According to r²SCAN, ordered AlP$_{0.2}$Sb$_{0.8}$ (space group I-4) (at 1.5 gigapascals) (remark: doubtful) has an effective mass of electrons of 0.33 mₑ. According to LAK, Ta3Ti5 (space group R32) (remark: doubtful: it includes the strain energy of another functional's geometry) has a ΔH$_f$ of 0.14 eV/atom. At the HSE06 level, AuAg$_2$Te$_2$ (space group C2/m) shows a density of states N(E) averaged over approximately E$_F$ ± 0.2 eV of 0.122 states/eV per atom. At the HSE12s level, YbHOSe (space group P21/m) (remark: 4f levels left out) shows a calculated band gap of 3.12 eV. At the PBEsol+SOC level, Co$_2$B (space group I4/mcm) (AFM stacking of FM (001) layers) shows a calculated band gap of 0.00 eV. Measurements on Co2B (I4/mcm) find a band gap of 0 eV (a metal, no gap). At the HSE06 level, Rb2CaMgSb2 (space group P-4m2) (+1% uniaxial strain along [001], other dimensions held) (remark: doubtful) shows a reciprocal of the direction-averaged inverse hole effective mass of 0.792 mₑ. At the r²SCAN level, BaAuSn$_3$ (space group I4mm) shows a density of states N(E) averaged over approximately E$_F$ ± 0.2 eV of 0.243 states/eV per atom. According to PBEsol, Sc$_2$TaNbO$_8$ (space group Pnc2) (at 4 gigapascals) has a volume per atom of 11.2 Å3/atom.